DFT results

HfSSe, free-standing 2D crystal, biaxial in-plane strain ε = -0.5%; PET-MAD-S 1.6 (machine-learned potential); energy relative to the unstrained cell 0.554 meV/atom; mean in-plane stress, positive in tension -0.451 N/m
gamma-silicon nitride (space group #227), (110) in-plane biaxial strain of +1.6%, no out-of-plane cell relaxation; PET-OMAD-S (machine-learned potential); energy relative to the unstrained cell 10.27 meV/atom; mean in-plane stress, positive in tension 11.87 GPa
ZrCu (space group Pm-3m), +0.75% biaxial strain in the (001) plane; CHGNet 0.3.0 (machine-learned potential); energy relative to the unstrained cell 0.401 meV/atom; mean in-plane stress, positive in tension 0.494 GPa
potassium arsenide (K3As) (space group #225), -1% (110) biaxial strain; DFT-PBEsol; energy relative to the unstrained cell 0.805 meV/atom; mean in-plane stress, positive in tension -0.383 GPa
zinc-blende indium phosphide, -2% (001) biaxial strain; DFT (LDA); energy relative to the unstrained cell 6.003 meV/atom; mean in-plane stress, positive in tension -1.956 GPa
ordered Hf0.5Ti0.5O2 (space group #7), -1% uniaxial strain parallel to [100]; DFT-PBE; energy relative to the unstrained cell 0.950 meV/atom; uniaxial stress, positive in tension -2.569 GPa
SnGe (space group Imm2), +1% biaxial strain in the (001) plane, other dimensions held; GFN1-xTB (tight binding); energy relative to the unstrained cell 2.593 meV/atom; mean in-plane stress, positive in tension 1.411 GPa
Ti8Al4CN3 (space group #164), -1% (0001) biaxial strain; CHGNet 0.3.0 (machine-learned potential); energy relative to the unstrained cell 1.401 meV/atom; mean in-plane stress, positive in tension -1.953 GPa